r2SCAN+rVV10 gives InP (110) surface, bare before adsorption, with 24.5 × 10¹⁴ O atoms/cm² adsorbed (1.47 nm² cell) (remark: a rebuilt layer, which a real surface needn't reach; from a provisional projection) an average In-P back-bond ICOHP before surface modification (bonds that stay intact, surface In that receives 1 added O) of -4.36 eV and a mean ICOHP of the intact In–P back bonds after modification, for surface In bonded to 1 added O of -4.53 eV.